First-principles data

amorphous SiO2 with Si-bound CH3 groups at an areal density of 4.1 nm⁻², reaction RuO4 → RuO4 (which only trades O with the surface, and is left with no bond to it), in-plane cell area 1.45 nm², pressure of the gas 10 Pa | transition-state theory on r2SCAN+rVV10 (remark: this method missed its lab check on sticking probabilities; a lower path may exist; a lower, reacted state exists; a product has no bond to the surface, and might desorb; may include the release of crowding strain; one patch of a glass that a learned potential made; other bonds change too; the saddle may be that of another motion; the slab may have a lower form; with estimated vibrations) | log10 of the net turnover frequency in s⁻¹ at 150 °C, neglecting competing reactions: -22.9 | log10 of the net turnover frequency in s⁻¹ at 250 °C, neglecting competing reactions: -18.4 | log10 of the net turnover frequency in s⁻¹ at 350 °C, neglecting competing reactions: -15.4 | log10 of the net turnover frequency in s⁻¹ at 450 °C, neglecting competing reactions: -13.2
clean (110) surface of tungsten, reaction Mo(PhEt)2 → C16H19Mo* + H* (by C-H scission; Mo(PhEt)2 = bis(ethylbenzene)molybdenum) at a full inhibitor layer of acetic acid (bound by AcOH → C2H3O2* + ½ H2; 7.4 per nm²), less one molecule per cell,, in-plane cell area 1.48 nm², pressure of the gas 10 Pa | transition-state theory on optB88-vdW//r2SCAN+rVV10 (remark: not checked against measurements; an unconfirmed saddle; assumes that the H is carried off; with estimated vibrations) | log10 of the net turnover frequency in s⁻¹ at 150 °C, neglecting competing reactions: -17.1 | log10 of the net turnover frequency in s⁻¹ at 250 °C, neglecting competing reactions: -14.4 | log10 of the net turnover frequency in s⁻¹ at 350 °C, neglecting competing reactions: -12.6
Si(100)-(2×1), with one H on each dimer atom, reaction Si3H8 → SiH(SiH3)2* + H* (opening one of the surface's Si-Si bonds), 1.18 nm² cell, gas at 10 Pa | transition-state theory on rev-vdW-DF2//r2SCAN+rVV10 (remark: this method missed its lab check on sticking probabilities; with estimated vibrations) | log10 of the net turnover frequency in s⁻¹ at 150 °C, neglecting competing reactions: -20.6 | log10 of the net turnover frequency in s⁻¹ at 250 °C, neglecting competing reactions: -16.6 | log10 of the net turnover frequency in s⁻¹ at 350 °C, neglecting competing reactions: -13.8 | log10 of the net turnover frequency in s⁻¹ at 450 °C, neglecting competing reactions: -11.8
clean (0001) surface of ruthenium, reaction [C5H8N]* + Ru(EtCp)2 → EtCp* + [C5H8N]Ru(EtCp)* (Ru(EtCp)2 = bis(ethylcyclopentadienyl)ruthenium) at a full inhibitor layer of pentanenitrile (bound by BuCN → C5H8N* + ½ H2; 2.5 per nm²), in-plane cell area 1.57 nm², pressure of the gas 10 Pa | transition-state theory on optB88-vdW//r2SCAN+rVV10 (remark: not checked against measurements; from a constrained structure, not a true saddle; the final products' energy is unknown; with estimated vibrations) | log10 of the net turnover frequency in s⁻¹ at 150 °C, neglecting competing reactions: -35.6 | log10 of the net turnover frequency in s⁻¹ at 250 °C, neglecting competing reactions: -29.1 | log10 of the net turnover frequency in s⁻¹ at 350 °C, neglecting competing reactions: -24.7
amorphous HfO2 with 6.7 OH per nm², reaction O-H* + HfCp(OMe)3 → O-Hf(C5H5)(OMe)2* + MeOH (HfCp(OMe)3 = (cyclopentadienyl)trimethoxohafnium) at a full inhibitor layer of bis(dimethylamino)dimethylsilane (bound by SiMe2(NMe2)2 + H* → SiC4H12N* + C2H7N; 1.7 per nm²), less one molecule per cell,, 1.19 nm² cell, gas at 10 Pa | transition-state theory on rev-vdW-DF2//r2SCAN+rVV10 (remark: not checked against measurements; one patch of a glass that a learned potential made; with estimated vibrations) | log10 of the net turnover frequency in s⁻¹ at 150 °C, neglecting competing reactions: 4.1 | log10 of the net turnover frequency in s⁻¹ at 250 °C, neglecting competing reactions: 3.3 | log10 of the net turnover frequency in s⁻¹ at 350 °C, neglecting competing reactions: 1.7
clean (111) surface of copper, reaction Ru(tmm)(CO)3 → Ru(CO)3* + tmm* (Ru(tmm)(CO)3 = tricarbonyl(trimethylenemethane)ruthenium) at a full inhibitor layer of 1-octanethiol (bound by OctSH → C8H17S* + ½ H2; 6.1 per nm²), in-plane cell area 1.48 nm², pressure of the gas 10 Pa | transition-state theory on r2SCAN+rVV10 (remark: not checked against measurements; from a constrained structure, not a true saddle; the final products' energy is unknown; the inhibitors move aside, over an unknown barrier; with estimated vibrations) | log10 of the net turnover frequency in s⁻¹ at 150 °C, neglecting competing reactions: -99.8 | log10 of the net turnover frequency in s⁻¹ at 250 °C, neglecting competing reactions: -80.8 | log10 of the net turnover frequency in s⁻¹ at 350 °C, neglecting competing reactions: -67.9
bare Mo(110), reaction InCp → In* + C5H5* (InCp = (cyclopentadienyl)indium), 1.12 nm² cell, gas at 10 Pa | transition-state theory on r2SCAN+rVV10 (remark: this method missed its lab check on sticking probabilities; a higher saddle may lie on the way; the adsorbed molecule has a nearly broken bond) | log10 of the net turnover frequency in s⁻¹ at 150 °C, neglecting competing reactions: 4.3 | log10 of the net turnover frequency in s⁻¹ at 250 °C, neglecting competing reactions: 4.2 | log10 of the net turnover frequency in s⁻¹ at 350 °C, neglecting competing reactions: 4.2 | log10 of the net turnover frequency in s⁻¹ at 450 °C, neglecting competing reactions: 4.2
unpassivated a-Al2O3 slab without adsorbates, reaction O-[C4H12NSi]* + HfCl4 → O-HfCl3* + [C4H12NSi]Cl* at a full inhibitor layer of (dimethylamino)trimethylsilane (bound by SiMe3(NMe2) → SiC4H12N* + CH3*; 0.9 per nm²), in-plane cell area 1.11 nm², pressure of the gas 10 Pa | transition-state theory on optB88-vdW//r2SCAN+rVV10 (remark: not checked against measurements; from a constrained structure, not a true saddle; one patch of a glass that a learned potential made; the product can fall back, so it assumes a further step that takes 1 s; with estimated vibrations) | log10 of the net turnover frequency in s⁻¹ at 150 °C, neglecting competing reactions: -16.1 | log10 of the net turnover frequency in s⁻¹ at 250 °C, neglecting competing reactions: -10.5 | log10 of the net turnover frequency in s⁻¹ at 350 °C, neglecting competing reactions: -7.8
amorphous Si3N4 with surface densities of 4.3 NH2 and 4.3 NH per nm², reaction Mo(CO)6 → MoC6O6(NH2)* (in which the surface's Si-N bond parts, with what it took from the surface in brackets) at a full inhibitor layer of CF3COOH (bound by CF3COOH + NH2* → C2O2F3* + NH3; 3.4 per nm²), in-plane cell area 1.16 nm², pressure of the gas 10 Pa | transition-state theory on HSE06-D3(BJ)//r2SCAN+rVV10 (remark: not checked against measurements; its edge-sharing tetrahedra may be unusually reactive; one patch of a glass that a learned potential made; the slab has a lower form; with estimated vibrations) | log10 of the net turnover frequency in s⁻¹ at 150 °C, neglecting competing reactions: -22.8 | log10 of the net turnover frequency in s⁻¹ at 250 °C, neglecting competing reactions: -18.5 | log10 of the net turnover frequency in s⁻¹ at 350 °C, neglecting competing reactions: -15.6
amorphous Ta2O5 with 4.7 OH per 100 Å² of surface, reaction [C6H5N]H* + Hf(NMe2)4 → [C6H5N]Hf(NMe2)3* + HNMe2 (Hf(NMe2)4 = tetrakis(dimethylamido)hafnium) at a full inhibitor layer of aniline (bound by aniline + OH* → C6H6N* + H2O; 3.9 per nm²), less one molecule per cell,, in-plane cell area 1.27 nm², pressure of the gas 10 Pa | transition-state theory on HSE06-D3(BJ)//r2SCAN+rVV10 (remark: not checked against measurements; from a constrained structure, not a true saddle; one patch of a glass that a learned potential made; the slab has a lower form; the true top may be higher; with estimated vibrations) | log10 of the net turnover frequency in s⁻¹ at 150 °C, neglecting competing reactions: -7.3 | log10 of the net turnover frequency in s⁻¹ at 250 °C, neglecting competing reactions: -7.2 | log10 of the net turnover frequency in s⁻¹ at 350 °C, neglecting competing reactions: -7.1
bare TiN(100), reaction Mo(cht)(CO)3 → Mo(cht)(CO)2* + CO* (Mo(cht)(CO)3 = tricarbonyl(cycloheptatriene)molybdenum) at a full inhibitor layer of butanethiol (bound by BuSH → C4H9S* + ½ H2; 5.6 per nm²), less one molecule per cell,, 1.78 nm² cell, gas at 10 Pa | transition-state theory on r2SCAN+rVV10 (remark: not checked against measurements; from a constrained structure, not a true saddle; the final products' energy is unknown; the reference layer relaxed to a lower form; with estimated vibrations) | log10 of the net turnover frequency in s⁻¹ at 150 °C, neglecting competing reactions: -45.9 | log10 of the net turnover frequency in s⁻¹ at 250 °C, neglecting competing reactions: -37.7 | log10 of the net turnover frequency in s⁻¹ at 350 °C, neglecting competing reactions: -32.2
hydroxylated monoclinic ZrO2(-111) facet bearing 4.5 bridging OH groups per square nanometer, reaction O-H* + Ru(EtCp)2 → O-Ru(EtCp)* + EtCpH (Ru(EtCp)2 = bis(ethylcyclopentadienyl)ruthenium) at a full inhibitor layer of butanethiol (bound by BuSH + OH* → C4H9S* + H2O; 3.0 per nm²), less one molecule per cell,, in-plane cell area 1.33 nm², pressure of the gas 10 Pa | transition-state theory on rev-vdW-DF2//r2SCAN+rVV10 (remark: not checked against measurements; from a constrained structure, not a true saddle; other bonds change too; with estimated vibrations) | log10 of the net turnover frequency in s⁻¹ at 150 °C, neglecting competing reactions: -20.9 | log10 of the net turnover frequency in s⁻¹ at 250 °C, neglecting competing reactions: -17.3 | log10 of the net turnover frequency in s⁻¹ at 350 °C, neglecting competing reactions: -14.8